| Compound | Space group | System | Theory | Remark | Result |
|---|---|---|---|---|---|
| gaseous RuO2 | - | name: ruthenium dioxide | ωB97M-V//ωB97X-D3(BJ) | - | Ru 5s character of the added electron's orbital in the geometry-optimised anion 49 %; Ru 4d character of the added electron's orbital in the geometry-optimised anion 29 %; O 2p character of the added electron's orbital in the geometry-optimised anion 16 %; added-electron orbital character not attributable to occupied free-atom shells (geometry-optimized anion) 5 %; rms radius of the added electron's orbital at the anion equilibrium geometry 1.7 angstrom |
| lone antimony adatom on suspended monolayer 1H-WSe₂ with one oxygen dopant replacing an Se atom of the upper face | - | - | HSE06+rVV10 on r2SCAN+rVV10 geometries | the same calculation in r2SCAN+rVV10 missed its lab check | Eb at the lowest-energy site, relative to the free atom (positive = bound) 0.45 eV; ΔETS for atom permeation, referenced to the gas-phase atom 4.46 eV; lowest-energy-site energy with respect to an adatom on the pristine monolayer -0.14 eV; energy at the top of the pass-through path measured from the adatom state on the pristine monolayer 4.77 eV |
| magnesium monoxide | Fm3̄m, no. 225 | pair made of an indium dopant on a magnesium site and a magnesium-site vacancy, in the lowest form on its migration path | DFT (r2SCAN) | a rival form or path lies close; not checked against measurements | minimum eigenvalue of the elastic dipole tensor P(q = -1), electron chemical potential at the VBM (positive for a defect that expands the host) 7.4 eV; median eigenvalue of Pij for q = -1 and EF = Ev (positive = lattice expansion) 9.3 eV; largest principal elastic dipole component, q = -1, Fermi level referenced to and set at the VBM (positive sign for lattice dilation) 9.4 eV |
| vacant Ge site near the interface between a pseudomorphic Si₀.₇₅Ge₀.₂₅ layer and its Si(001) substrate | - | 7.6 Å into the Si0.75Ge0.25 from interface 1, at a site bonded to 2 Ge + 2 Si | hybrid DFT (HSE06) | one site in one model | net spin moment of the cell at charge 0 0.00 Bohr magnetons; d_min(Si-Ge) across the vacancy, q = 0 2.90 angstrom |
| α-gallium mononitride | - | tantalum dopant on a gallium site, net spin 0 μB at charge +2 and 1 μB at charge +1 | DFT (r2SCAN) | one charge would lose its carrier to a band; such values missed their lab check | structural relaxation energy of the q = +2 state from the atomic positions of the q = +1 state 0.61 eV; Huang–Rhys factor S for relaxation in charge state +2 from the geometry of charge state +1 14; energy of the effective phonon mode at charge +2, 1D configuration coordinate for the +2/+1 transition 39 meV; energy of the effective phonon mode at charge +1, 1D configuration coordinate for the +2/+1 transition 34 meV; FWHM at 0 K of the luminescence from hole capture by a centre of charge +1 0.42 eV |
| gas-phase reaction Cr(CO)5(PF3) → Cr(CO)4(PF3) + CO | - | - | ωB97M-V//PBE0-D3(BJ) | this method missed its lab check | bond dissociation enthalpy (BDE) at 298 K 167.4 kJ/mol; free energy change ΔG for the reaction at 298 K, 1 bar 122 kJ/mol; free energy change ΔG for the reaction at 500 K, 1 bar 90 kJ/mol; free energy change ΔG for the reaction at 700 K, 1 bar 58 kJ/mol |
| hydrogen interstitial defect in a-In-Zn-O, In/Zn = 1/3 | - | charge 0, with H bonded to Zn at 1.68 Å, Zn at 2.00 Å, Zn at 2.24 Å, and 2.14 Å from the nearest O | DFT (r2SCAN) | a learned potential made the glass | QB(H) -0.16 e |
| gas-phase reaction ScCl3(OH2) → ScCl3 + H2O | - | - | a collision-limit estimate on ωB97M-V//PBE0-D3(BJ) | not checked against measurements | log10(k∞,max/s⁻¹) at 200 °C 3.1; log10(k∞,max/s⁻¹) at 300 °C 5.4; log10(k∞,max/s⁻¹) at 400 °C 7.0 |
| D0a AlCu₃ | - | with the a axis shorter than b | DFT (r2SCAN) | - | lattice parameter along the a axis 4.1873 angstrom; unit cell dimension b 5.1386 angstrom; lattice parameter c 4.4771 angstrom |
| hydrogen interstitial defect in a-Ga-Zn-O, Ga/Zn = 1/2 | - | charge -1, as a hydroxyl whose O is bonded to Ga at 1.84 Å, Ga at 1.88 Å, with the next O 1.73 Å from H | DFT (r2SCAN) | a learned potential made the glass; this method's wavenumbers just missed their lab check | harmonic vibrational frequency of the O-H stretch 3134 cm-1; bond length d(O-H) 0.996 angstrom; QB(H) 0.66 e |
| a-GaZnO (Ga:Zn = 2:1) | - | Ga atom (bonded to 4 O; 3.74 Å from the defect) at an O vacancy holding one H (charge -1; as H on metal; the missing O was bonded to 3 Ga; nearest metals Ga at 1.4 Å, Ga at 1.6 Å, Ga at 2.2 Å, Ga at 3.4 Å and Zn at 3.4 Å) | LAK on r2SCAN geometries | such values missed their lab check; a learned potential made the glass; metals trap two of the electrons, and in HSE06 such forms are almost never as stable as charge +1 | gallium-71 quadrupolar coupling C_Q 10.0 MHz |
| bare (1̄11) surface of monoclinic HfO₂ | - | O atom (in HO2; bonded to H and O, and to Hf of the surface) of reacted H2O2 (split into HO2 (on Hf) and H (on O)), coverage 0.76 per nm² | r2SCAN ΔSCF on r2SCAN+rVV10 geometries | not checked against measurements; other products may be lower | initial-state part of the O 1s shift (relative to O bonded to H and O in gaseous H2O2) 0.83 eV |
| the gas-phase dissociative ionization e⁻ + HfOCl → HfCl⁺ + O + 2 e⁻ | - | - | PBE0-D3(BJ)//ωB97X-D3(BJ) | not checked against measurements | reaction threshold energy from thermochemistry at 0 K 14.45 eV |
| reaction Mo((CH3)3CN)2(N(CH3)2)* → Mo((CH3)3CN)(N(CH3)2)* + (CH3)3CN* on Mo(321) | - | - | harmonic transition-state theory on RPBE//rev-vdW-DF2 | - | decadic logarithm of the forward rate coefficient in s⁻¹ at 200 °C 5.9; decadic logarithm of the forward rate coefficient in s⁻¹ at 300 °C 7.1; decadic logarithm of the forward rate coefficient in s⁻¹ at 400 °C 7.9 |
| HfCl₄ adsorbate on a hydroxylated monoclinic ZrO₂(001) surface with a bridging OH coverage of 7.5 per nm² | - | coverage 0.93 per nm², intact | HSE06-D3//r2SCAN+rVV10 | not checked against measurements | adsorption energy E_ads (negative = exothermic) -3.00 eV |
| β-Si₃N₄(0001) termination carrying 6.0 NH₂ + 6.0 NH per nm² | - | F atom (bonded to N of the surface) of reacted F2 (split into FH2N (with NH2 from the slab, with no bond to the surface) and F (on Si)), coverage 0.67 per nm² | r2SCAN ΔSCF on r2SCAN+rVV10 geometries | its lab check passed, but had no case like this; other products may be lower; less sure, as electrons probably drifted into a level that the hole pulls down | F 1s XPS peak position on a binding-energy scale zeroed at the adsorbate-free surface's vacuum level and calibrated with one measured line 690.46 eV |
| aqueous Si(OSiH₃)(OH)₂-OSiH₃ + H₂O₂ reaction (Si–O cleaved, etchant O–O bond preserved, SiO₂ cluster model) | - | 3 further explicit waters, etchant at 1 mol/L, associative path | LC-ωPBE-D3(BJ)/SMD//B3LYP-D4 | this method missed its lab check; the change with temperature is unreliable | log10 of the per-bond transition state theory rate in s⁻¹ at 80 °C in 1 M etchant -1.8 |
| am-InGaZnO₄ | - | O atom (neighbours Ga at 1.89 Å (which has 4 O), Ga at 2.04 Å (5 O), Zn at 2.08 Å (4 O), Zn at 2.16 Å (4 O); 3.71 Å from the defect) at an O vacancy (charge +2; the missing O was bonded to 1 Ga and 2 Zn; nearest metals Zn at 2.3 Å, Zn at 3.0 Å, Ga at 3.4 Å, Zn at 3.5 Å and Ga at 3.6 Å) | LAK on r2SCAN geometries | such values missed their lab check; a learned potential made the glass; includes a lasting rearrangement of the glass; the sign means little, as η is near 1 | C_Q (e²qQ/h) of ¹⁷O 2.52 MHz; EFG tensor asymmetry 0.83 |
| C on Si's site near the interface of SiO2 on 4H-SiC(1-100) | - | 2.8 Å into the 4H-SiC from interface 1, at a site bonded to 4 C, Fermi level at the VBM of 4H-SiC, against graphite and Si | HISS | one site in one model; not checked against measurements | E^f (q = 0) 4.51 eV; E^f (q = -1) 8.34 eV |
| Pca2_1 HfO₂ with 12.5 cat.% Al clustered on adjacent cation sites and compensating V_O on 3.12% of O sites | - | stress-free, Hf28Al4O62 cell | DFT (PBEsol) | not checked against measurements | mean high-frequency relative permittivity 4.89 |
| oxygen vacancy with incorporated nitrogen near the interface between amorphous Al₂O₃ and the amorphous InGaZnO₄ beneath it | - | 1.5 Å into the amorphous InGaZnO4 from interface 1 | hybrid DFT (HSE06) | one site in one model; a nearby site is lower; a lower state of another sort isn't counted; a lower structure may be missing; the passivant doesn't stay bonded at the defect; the defect moves or rebonds away from this site; its depth differs with its charge; not checked against measurements | passivation reaction energy referenced to N₂ molecules, with the Fermi level at mid-gap of amorphous InGaZnO₄ (negative = exothermic) 1.54 eV; reaction energy of passivation by NH₃ with release of 3/2 H₂, Fermi level at midgap of amorphous InGaZnO₄ (negative = exothermic) 2.65 eV |
| gas-phase reaction ReO₂F₃⁻ → ReO₂F₂ + F⁻ | - | - | ωB97M-V//ωB97X-D3(BJ) | not checked against measurements | fragmentation energy at 0 K 3.86 eV |
| cation-codoped polar orthorhombic HfO₂ containing Al (3.12% of cation sites) and Ta (3.12% of cation sites) | - | stress-free, one quasi-random Hf30AlTaO64 cell, uniform polarization reversal through the tetragonal structure | HSE06 on r2SCAN+rVV10 geometries | the tetragonal structure is distorted | computed band gap (at the transition state) 5.58 eV |
| a 3-atom Re cluster on W(110) | - | lowest form found, unreacted with the surface | r2SCAN+rVV10 | this method missed its lab check | Eb = [n E_adatom/slab − E_cluster/slab − (n − 1) E_slab]/n 0.05 eV; E_detach (one atom to an isolated adatom) 0.32 eV; E/atom above the bulk metal 0.95 eV; cluster binding energy per atom with respect to atoms in vacuum (> 0 if bound) 7.01 eV |